Simulation summary

* hydroxylated (101) surface of α-cristobalite SiO2, 4.9 OH nm⁻², all single silanols, reaction O-WCl4* + H2O2 → O-WCl3(OOH)* + HCl (co-reactant's ligand exchange; following O-H* + WCl5 → O-WCl4* + HCl; the grafted W is bonded to one O and one OH of the surface), periodic surface cell, 1.63 nm²: transition-state theory on r2SCAN+rVV10 (remark: this method missed its lab check on barriers; a lower path may exist; the saddle may be that of another motion) lg(r/s⁻¹) per free surface site, gas → TS, 1 Torr, 300 °C 4.1, lg(r/s⁻¹) per free surface site, gas → TS, 1 Torr, 400 °C 3.9, log10(k/s⁻¹) from the adsorbed state at 100 °C 0.0, log10(k/s⁻¹) from the adsorbed state at 200 °C 2.9, log10(k/s⁻¹) from the adsorbed state at 300 °C 4.8, log10(k/s⁻¹) from the adsorbed state at 400 °C 6.2